Computed values

According to ωB97M-V with measured sublimation enthalpies, the reaction Mo(PhMe)2(g) + 14 H2O2(g) → Mo(s) + 14 CO2(g) + 22 H2(g) (remark: this method missed its lab check) has a reaction enthalpy at 298 K of -39.24 eV.
According to ωB97M(2) with measured sublimation enthalpies, the reaction Ru(tmm)(CO)3(g) + 3 H2(g) → Ru(s) + C2H4(g) + 3 CO(g) + 2 CH4(g) (tmm: trimethylenemethane) (remark: the same calculation in ωB97M-V missed its lab check) has a reaction enthalpy at 298 K of -0.07 eV.
At the CCSD(T) with measured sublimation enthalpies level, the reaction Ir(cod)Cp(g) + 35/2 H2(g) → Ir(s) + 13 CH4(g) (cod: 1,5-cyclooctadiene) shows a reaction enthalpy at 298 K of -12.25 eV.
According to CCSD(T) with measured sublimation enthalpies, the reaction Rh(CH2CHCHCH2)Cp(g) + 9 NH3(g) → Rh(s) + 9 HCN(g) + 29/2 H2(g) has a reaction enthalpy at 298 K of 13.96 eV.